Simulation summary

With LAK on r²SCAN geometries, we obtain for an O atom (bonded to 1 In, 1 Ga and 2 Zn; to 2 In, 1 Ga and 1 Zn without the defect; 3.93 Å from the defect) at an O vacancy holding one H (charge +1; as H on metal; the missing O was bonded to 3 In; nearest metals In at 2.0 Å, In at 2.1 Å, In at 2.3 Å, Zn at 3.1 Å and In at 3.1 Å) in a-InGaZnO4 (remark: such values missed their lab check; a learned potential made the glass) a quadrupole coupling C_Q of ¹⁷O of -3.73 MHz.
Calculations on an O atom (bonded to 1 Ga and 2 Zn; 3.38 Å from the defect) at interstitial H (charge +1; as a hydroxyl; nearest metals Zn at 2.4 Å, In at 2.4 Å, In at 2.7 Å, In at 2.8 Å and In at 3.0 Å) in amorphous In-Ga-Zn-O (In:Ga:Zn = 4:2:3) with LAK on r²SCAN geometries (remark: such values missed their lab check; a learned potential made the glass) yield a quadrupole coupling C_Q of ¹⁷O of 4.54 MHz.